Computed values

| compound | space group | case | functional | remark | result |
|---|---|---|---|---|---|
| ZrPt₆Ag | Cmmm | P4/mmm ordering | PBEsol | - | calculated bandgap 0.00 eV |
| Li2HgSiSe4 | Aem2 | - | r2SCAN | - | m_e* 0.28 mₑ |
| In₃P₂As | Immm | - | PBEsol | - | calculated bandgap 0.00 eV |
| FeCo2Zn | Fm-3m | - | HISS | - | calculated bandgap 0.00 eV |
| MgZrPd₂ | I4mm | - | r2SCAN | - | electronic DOS in a window of about ±0.4 eV centered on the Fermi energy 0.609 states/eV per atom; relative energy vs. P4/mmm ordering -1.555 meV/atom |
| Ba2AgHg4Sb3 | P-4m2 | - | r2SCAN | doubtful | electronic DOS in a window of about ±0.2 eV centered on the Fermi energy 0.345 states/eV per atom |
| TiNbPd₄ | C2/m | - | PBEsol | - | electronic DOS in a window of about ±0.2 eV centered on the Fermi energy 0.754 states/eV per atom; modulus of rigidity (Hill average) 67.73 GPa; polycrystalline Young's modulus (Hill) 182.9 GPa; isotropic Poisson ratio (VRH) 0.350; longitudinal sound speed in the polycrystalline material 5.302 km/s; isotropic aggregate V_S 2.547 km/s |
| cubic Pb₂ScNbO₆ | - | - | PBEsol | - | average volume per atom 13.3 Å³ per atom |